At the PBEsol level, Te(Nb) in T-YNbO₄ (1 in 10) shows a total spin magnetic moment of the cell of 1 μB and a largest atomic spin magnetic moment of 0.158 μB.
According to vdW-DF-cx, a free-standing 2D crystal of Ge₂SeTe (space group No. 160) (3 layers) (remark: doubtful) has a work function of 3.51 eV.
According to r2SCAN+rVV10, Co substituting for Ag (site 1 of 2) in BeAg2SiSe4 (space group I-4) (1 in 10) has a calculated largest spacing between adjacent energy levels near the Fermi level of 0.969 eV and a calculated gap between the highest occupied and lowest unoccupied levels of 0.000 eV.
At the HISS+SOC level, a (0001) slab of YF₃ (space group No. 165) (3.5 Å film) shows a calculated direct band gap of 9.531 eV.
According to PBEsol, Y₂Sc₂Ge₂N (space group No. 139) (remark: without LO-TO splitting) has a highest-frequency Γ mode without LO–TO splitting of 539 1/cm.
At the LAK level, HfTa₃C₄ (space group No. 65) shows a near-Fermi-level density of states (DOS, window half-width ≈ 0.4 eV) of 0.266 states/eV per atom.
At the r2SCAN+SOC level, MgLaAu₄Zn₂ (space group No. 166) (remark: doubtful: it includes the strain energy of another functional's geometry) shows a formation energy from the elements of -0.56 eV atom⁻¹.
At the r2SCAN level, W(Mo)⁰ (site 4 of 4) in W₅Mo₇ (space group No. 10) (24-atom cell) shows a near-Fermi-level density of states (DOS, window half-width ≈ 0.4 eV) of 0.522 states/eV per atom.
According to PBEsol, Fe(Pt) in WPt₂ (space group No. 71) (1 in 18) has a near-Fermi-level density of states (DOS, window half-width ≈ 0.4 eV) of 0.568 states/eV per atom, a DOS spin polarization near E_F of -8.85 %, a total spin magnetic moment of the cell of 1.418 μB and a largest atomic spin magnetic moment of 1.761 μB.
According to EAM (force field), Fe₆Co₅Ni (space group No. 164) has a G_Hill of 63.94 GPa, an isotropic Young's modulus in the Voigt–Reuss–Hill (VRH) scheme of 171.3 GPa, an elastic tensor component C11 of 309.9 GPa, an elastic tensor component C12 of 128.7 GPa, an elastic tensor component C13 of 94.15 GPa and an elastic tensor component C33 of 345.5 GPa.
According to r2SCAN, a (1 1 0) slab of TiTaNbIr (space group No. 216) (6.7 Å film) has an average nearest-neighbor distance ⟨d_NN⟩ of 2.686 Å, a separation of the film's two opposite outermost atomic planes of 4.724 Å and a minimum interatomic distance of 2.596 Å.
According to r2SCAN, Ti₃C₂O (space group No. 12) has a near-Fermi-level density of states (DOS, window half-width ≈ 0.4 eV) of 0.332 states/eV per atom.